DFT results

OH- and H-passivated Si(100)-2×1 (one of each per dimer, OH lining one side of the row and H the other), Cl atom (in a molecule with no bond to the surface; bonded to 3 F) of intact adsorbed ClF3, coverage 0.85 per nm²
functional: r2SCAN+rVV10
remark: the surface is metastable, as it has a lower form; at best metastable, as a reacted form is lower
length of the shortest chlorine–fluorine bond: 1.66 Å
longest Cl–F bond: 1.83 Å
height relative to the topmost heavy atom of the surface before adsorption: 1.8 Å